Formula; Space group; Method; E_f [eV/atom]
1T-PtSe₂; -; r2SCAN+rVV10; -0.44
technetium nitride (TcN); P4₂/mmc; DFT (PBE); 0.36